Calculated properties

MoPd₂Pt₃ (Cmmm, orthorhombic)
functional: r²SCAN
colour parameter L*: 87
a* (CIELAB colour): 1
CIE b*: 1
chroma C*: 1

La₂Ni₂Zn (C2/c, monoclinic)
functional: r²SCAN
colour parameter L*: 80
a* (CIELAB colour): 1
CIE b*: -1
chroma C*: 1

Ni2IrZn3 (P-3m1)
functional: r²SCAN
colour parameter L*: 81
a* (CIELAB colour): -1
CIE b*: 7
chroma C*: 7

LaZr4Se8 (R-3m)
functional: r2SCAN+rVV10
colour parameter L*: 69
a* (CIELAB colour): -13
CIE b*: 12
chroma C*: 18

SrRhIrP2 (I-4m2)
functional: r²SCAN
colour parameter L*: 68
a* (CIELAB colour): 5
CIE b*: 4
chroma C*: 7

Fe₄Rh₃ (I4/mmm, tetragonal)
functional: r²SCAN
colour parameter L*: 82
a* (CIELAB colour): 1
CIE b*: 1
chroma C*: 2

LaAgIn (Imm2, orthorhombic)
functional: r²SCAN
colour parameter L*: 80
a* (CIELAB colour): -4
CIE b*: 10
chroma C*: 10

Y2PtSe (R-3m)
functional: r²SCAN
colour parameter L*: 59
a* (CIELAB colour): 13
CIE b*: 8
chroma C*: 15

theta-tantalum nitride
functional: r²SCAN
colour parameter L*: 70
a* (CIELAB colour): 0.00
CIE b*: -1
chroma C*: 1

BaMg₃Ir (Pm-3m, cubic)
functional: r²SCAN
colour parameter L*: 71
a* (CIELAB colour): -2
CIE b*: -7
chroma C*: 8

HfZrAl₂ (P4/mmm, tetragonal)
functional: r²SCAN
colour parameter L*: 75
a* (CIELAB colour): 2
CIE b*: 2
chroma C*: 2

Y₄IrPd₃ (P4/mmm, tetragonal)
functional: r²SCAN
colour parameter L*: 75
a* (CIELAB colour): 4
CIE b*: 14
chroma C*: 15

TaPtS₅ (Cmcm, orthorhombic)
functional: r2SCAN+rVV10
colour parameter L*: 67
a* (CIELAB colour): -4
CIE b*: -2
chroma C*: 4

Ti₆ZnSe₂ (P-62m, hexagonal)
functional: r²SCAN
colour parameter L*: 78
a* (CIELAB colour): 2
CIE b*: 3
chroma C*: 4

WMo₂Cr (P4/mmm, tetragonal)
functional: r²SCAN
colour parameter L*: 82
a* (CIELAB colour): -2
CIE b*: 1
chroma C*: 2

CaTaRh (P4/nmm, tetragonal)
functional: r²SCAN
colour parameter L*: 73
a* (CIELAB colour): 2
CIE b*: 10
chroma C*: 11

CrZnAl₂ (P4/mmm, tetragonal)
functional: r²SCAN
colour parameter L*: 79
a* (CIELAB colour): -4
CIE b*: 4
chroma C*: 6

Ca₂Ir₂InGe₃ (Cm, monoclinic)
functional: r²SCAN
colour parameter L*: 73
a* (CIELAB colour): 2
CIE b*: 5
chroma C*: 5

MgPd₆Sb₂ (C2/m, monoclinic)
functional: r²SCAN
colour parameter L*: 76
a* (CIELAB colour): 3
CIE b*: 4
chroma C*: 5

W₃Mo (Cmmm, orthorhombic)
functional: r²SCAN
colour parameter L*: 80
a* (CIELAB colour): -1
CIE b*: 3
chroma C*: 3

MoCo₂Zn (Fm-3m, cubic)
functional: r²SCAN
colour parameter L*: 86
a* (CIELAB colour): -1
CIE b*: 1
chroma C*: 2

IrPt₃ (P4/nmm, tetragonal)
functional: r²SCAN
colour parameter L*: 90
a* (CIELAB colour): 1
CIE b*: 3
chroma C*: 3

MgRu₃Si₂ (P4/mmm, tetragonal)
functional: r²SCAN
colour parameter L*: 67
a* (CIELAB colour): -2
CIE b*: -6
chroma C*: 7

PrAuGe (P6₃mc, hexagonal)
functional: r²SCAN
colour parameter L*: 76
a* (CIELAB colour): 3
CIE b*: 10
chroma C*: 11